formula, theory, result
hexagonal BeO(0001)A/rhombohedral Al2O3(01-12) heterojunction, r2SCAN+rVV10 with HSE06 band edges, valence band discontinuity ΔE_v (positive if higher in BeO) -0.120 eV; conduction band discontinuity ΔE_c (positive if higher in BeO) 1.28 eV
cubic SrZrO3(110)/cubic GaAs(110) heterojunction, r2SCAN+rVV10 with HSE06 band edges, valence band discontinuity ΔE_v (positive if higher in SrZrO3) -3.16 eV; conduction band discontinuity ΔE_c (positive if higher in SrZrO3) 0.384 eV